second transition state in the aqueous cleavage of the Ga-O bond of Ga(OH)2(H2O)-OZn(OH)(H2O)2 (a cluster model of an oxide of In, Ga, Zn or Sn, such as IGZO or ITO) by H2O2 (keeping its O-O bond), 3 further explicit waters, etchant at 1 mol/L, a path on which the metal first binds the new group; at this point: Ga-O breaks | ωB97M-V/SMD//B3LYP-D4 | Ga–O(leaving group) Wiberg bond index 0.17 | charge of the departing O atom in the intrinsic atomic orbital basis -0.99 e